Within vdW-DF-cx, Mo4WCr7V2Ta2 in I-42m, no. 121 (remark: doubtful: it includes the strain energy of another functional's geometry) is found to have an enthalpy of mixing ΔH_mix from the P-4m2 end members TaVW4Mo2 and TaVCr4Mo2 of 12.03 meV per atom.

Within vdW-DF-cx, Mo4W5Cr3V2Ta2 in I-42m, no. 121 (remark: doubtful: it includes the strain energy of another functional's geometry) is found to have an enthalpy of mixing ΔH_mix from the P-4m2 end members TaVW4Mo2 and TaVCr4Mo2 of 39.69 meV per atom.